First-principles data

Formula & Space group & Case & Functional & Result \\
\hline
MgY2Te4 & #166 & - & rev-vdW-DF2 & elastic constant C33 46.05 GPa; elastic constant C44 13.07 GPa; Poisson's ratio (Hill average) 0.247; hole mass (harmonic mean over directions) 0.615 m_e \\
HfNbSe4 & P-3m1 & - & r2SCAN+rVV10 & elastic constant C33 42.72 GPa; elastic constant C44 14.02 GPa; Poisson's ratio (Hill average) 0.213 \\
ScSb2O4Cl & P4/mmm & on the lattice of LuSb2O4Cl & GGA-PBEsol & elastic constant C33 85.55 GPa; elastic constant C44 23.03 GPa; Poisson's ratio (Hill average) 0.253; longitudinal speed of sound in a polycrystal 4.942 km/s; transverse speed of sound in a polycrystal 2.840 km/s; elastic Debye temperature 381.3 K \\
NaNbS2 & #187 & - & vdW-DF-C09 & elastic constant C33 159.6 GPa; elastic constant C44 36.02 GPa; Poisson's ratio (Hill average) 0.257; longitudinal speed of sound in a polycrystal 5.970 km/s; transverse speed of sound in a polycrystal 3.413 km/s; elastic Debye temperature 433.4 K \\